DFT results

r2SCAN with HSE06 band edges gives silicon in an interstitial position (Si_{i}) in normal spinel MgAl2O4 (remark: a lower state may be missing; an unsure finite-size correction) a zero-phonon transition energy for hole capture by the q = +2 defect of 4.04 eV, an E_rel (h⁺ capture at q = +2) of 2.80 eV and an emission FWHM at room temperature for hole capture in charge state +2 of 1.08 eV.

r2SCAN+rVV10 with HSE06 band edges predicts that interstitial C in Bi3SbTe6 (R-3m) (an ordered alloy) (remark: a lower state may be missing; this method missed its lab check on levels) has a zero-phonon transition energy for hole capture by the q = -1 defect of 0.44 eV, an E_rel (h⁺ capture at q = -1) of 0.14 eV, a ⟨ħω⟩ (h⁺ capture, initial q = -1) of 27 meV, a classical barrier ΔEb for non-radiative hole capture in the -1 charge state of 0.15 eV and an emission FWHM at room temperature for hole capture in charge state -1 of 0.21 eV.

r2SCAN+rVV10 with HSE06 band edges gives silicon in an interstitial position (Si_{i}) in antimonselite (Sb2Se3) (remark: a lower state may be missing) a zero-phonon line for electron capture in charge state +4 of 0.71 eV, an E_rel (e⁻ capture at q = +4) of 0.23 eV, a mean phonon energy ħω for electron capture at q = +4 of 12 meV, a lower limit on the Huang–Rhys factor for electron capture by a center of charge +4 of 19.0, a classical barrier for electron capture by multiphonon emission at a center of charge +4 of 0.26 eV and an emission FWHM at room temperature for electron capture in charge state +4 of 0.26 eV.

r2SCAN+rVV10 with HSE06 band edges predicts that a substitutional platinum impurity at the cadmium site (Pt_{Cd}) in wurtzite CdS has a zero-phonon line for electron capture in charge state +1 of 1.34 eV, an E_rel (e⁻ capture at q = +1) of 0.36 eV, a mean phonon energy ħω for electron capture at q = +1 of 27 meV, a lower limit on the Huang–Rhys factor for electron capture by a center of charge +1 of 13.2, a classical barrier for electron capture by multiphonon emission at a center of charge +1 of 0.68 eV and an emission FWHM at room temperature for electron capture in charge state +1 of 0.34 eV.

r2SCAN with HSE06 band edges predicts that Ge on La's site in rhombohedral LaAlO3 (R-3c) (remark: this method missed its lab check on levels) has a zero-phonon line for electron capture in charge state +1 of 3.13 eV, an E_rel (e⁻ capture at q = +1) of 1.61 eV, a mean phonon energy ħω for electron capture at q = +1 of 62 meV, a lower limit on the Huang–Rhys factor for electron capture by a center of charge +1 of 26.0, a classical barrier for electron capture by multiphonon emission at a center of charge +1 of 0.36 eV and an emission FWHM at room temperature for electron capture in charge state +1 of 0.81 eV.

DD-RSH-CAM predicts that palladium in an interstitial position (Pd_{i}) in ScAl7N8 (Cm, No. 8) (ordered alloy) (remark: a lower state may be missing; not converged with the cell's size; this method missed its lab check on levels) has a zero-phonon line for electron capture in charge state +1 of 3.72 eV, an E_rel (e⁻ capture at q = +1) of 0.87 eV, a mean phonon energy ħω for electron capture at q = +1 of 71 meV, a classical barrier for electron capture by multiphonon emission at a center of charge +1 of 2.33 eV, a luminescence peak if a centre of charge +1 captures an electron radiatively of 2.85 eV and an emission FWHM at room temperature for electron capture in charge state +1 of 0.62 eV.

DD-RSH-CAM predicts that silver in an interstitial position (Ag_{i}) in WO3 (P21/c, No. 14) (remark: a lower state may be missing; this method missed its lab check on levels) has a zero-phonon line for electron capture in charge state +2 of 2.78 eV, an E_rel (e⁻ capture at q = +2) of 1.33 eV, a mean phonon energy ħω for electron capture at q = +2 of 56 meV, a lower limit on the Huang–Rhys factor for electron capture by a center of charge +2 of 23.9, a classical barrier for electron capture by multiphonon emission at a center of charge +2 of 0.39 eV and a luminescence peak if a centre of charge +2 captures an electron radiatively of 1.45 eV.

r2SCAN+rVV10 with HSE06 band edges predicts that a substitutional arsenic impurity at the selenium site (As_{Se}) in MgZnSe2 (P-4m2, No. 115) (ordered alloy) (remark: this method missed its lab check on levels) has a zero-phonon line for electron capture in charge state 0 of 1.71 eV, an E_rel (e⁻ capture at q = 0) of 0.47 eV, a mean phonon energy ħω for electron capture at q = 0 of 29 meV, a lower limit on the Huang–Rhys factor for electron capture by a center of charge 0 of 16.3, a classical barrier for electron capture by multiphonon emission at a center of charge 0 of 0.83 eV and an emission FWHM at room temperature for electron capture in charge state 0 of 0.38 eV.

r2SCAN with HSE06 band edges predicts that a substitutional platinum impurity at the aluminum site (Pt_{Al}) in Ga3AlP4 (P-43m, No. 215) (ordered alloy) (remark: a lower state may be missing; a charge may not be stable) has a zero-phonon line for electron capture in charge state 0 of 1.30 eV, an E_rel (e⁻ capture at q = 0) of 0.19 eV, a mean phonon energy ħω for electron capture at q = 0 of 28 meV, a lower limit on the Huang–Rhys factor for electron capture by a center of charge 0 of 7.0, a classical barrier for electron capture by multiphonon emission at a center of charge 0 of 1.58 eV and an emission FWHM at room temperature for electron capture in charge state 0 of 0.25 eV.

r2SCAN with HSE06 band edges predicts that interstitial Au in Ta3N5 (Cmcm) (remark: a lower state may be missing) has a zero-phonon line for electron capture in charge state +3 of 1.44 eV, an E_rel (e⁻ capture at q = +3) of 0.72 eV, a mean phonon energy ħω for electron capture at q = +3 of 52 meV, a lower limit on the Huang–Rhys factor for electron capture by a center of charge +3 of 14.0, a classical barrier for electron capture by multiphonon emission at a center of charge +3 of 0.18 eV and an emission FWHM at room temperature for electron capture in charge state +3 of 0.52 eV.

HSE06 gives a substitutional tantalum impurity at the aluminum site (Ta_{Al}) in Al2SbAs (P-4m2, No. 115) (ordered alloy) a zero-phonon line for electron capture in charge state +1 of 0.76 eV, an E_rel (e⁻ capture at q = +1) of 0.12 eV, a mean phonon energy ħω for electron capture at q = +1 of 32 meV, a lower limit on the Huang–Rhys factor for electron capture by a center of charge +1 of 3.7, a classical barrier for electron capture by multiphonon emission at a center of charge +1 of 0.85 eV and a luminescence peak if a centre of charge +1 captures an electron radiatively of 0.64 eV.

r2SCAN+rVV10 with HSE06 band edges gives a substitutional tellurium impurity at the sulfur site (Te_{S}) in orthorhombic Sb2S3 (substitutional on Wyckoff letter c (multiplicity 4), antimony coordination number 3, mean neighbour distance 2.63 Å) a zero-phonon transition energy for hole capture by the q = +1 defect of 0.96 eV.

HSE06 predicts that interstitial Pt in wurtzite BeO (P63mc) (remark: a lower state may be missing; this method missed its lab check on levels) has a zero-phonon line for electron capture in charge state +1 of 6.07 eV, an E_rel (e⁻ capture at q = +1) of 1.18 eV, a mean phonon energy ħω for electron capture at q = +1 of 102 meV, a lower limit on the Huang–Rhys factor for electron capture by a center of charge +1 of 11.6, a classical barrier for electron capture by multiphonon emission at a center of charge +1 of 5.09 eV and a luminescence peak if a centre of charge +1 captures an electron radiatively of 4.90 eV.

DD-RSH-CAM gives a substitutional molybdenum impurity at the cadmium site (Mo_{Cd}) in CdTe a zero-phonon transition energy for hole capture by the q = 0 defect of 0.99 eV, an E_rel (h⁺ capture at q = 0) of 0.30 eV, a ⟨ħω⟩ (h⁺ capture, initial q = 0) of 14 meV, a Huang–Rhys factor (lower bound) for hole capture in the 0 charge state of 20.5, a classical barrier ΔEb for non-radiative hole capture in the 0 charge state of 0.41 eV and an Eem (radiative h⁺ capture, initial charge 0) of 0.69 eV.

r2SCAN with HSE06 band edges gives a substitutional antimony impurity at the aluminum site (Sb_{Al}) in GaAl3P4 (P-43m, No. 215) (ordered alloy) a zero-phonon transition energy for hole capture by the q = +1 defect of 1.20 eV, an E_rel (h⁺ capture at q = +1) of 0.23 eV, a ⟨ħω⟩ (h⁺ capture, initial q = +1) of 39 meV, a Huang–Rhys factor (lower bound) for hole capture in the +1 charge state of 6.0, a classical barrier ΔEb for non-radiative hole capture in the +1 charge state of 0.99 eV and an emission FWHM at room temperature for hole capture in charge state +1 of 0.28 eV.

HSE06 predicts that a substitutional copper impurity at the magnesium site (Cu_{Mg}) in Mg3CdTe4 (P-43m, No. 215) (ordered alloy) (remark: this method missed its lab check on levels) has a zero-phonon line for electron capture in charge state 0 of 2.03 eV, an E_rel (e⁻ capture at q = 0) of 0.23 eV, a mean phonon energy ħω for electron capture at q = 0 of 22 meV, a lower limit on the Huang–Rhys factor for electron capture by a center of charge 0 of 10.4, a classical barrier for electron capture by multiphonon emission at a center of charge 0 of 3.58 eV and a luminescence peak if a centre of charge 0 captures an electron radiatively of 1.80 eV.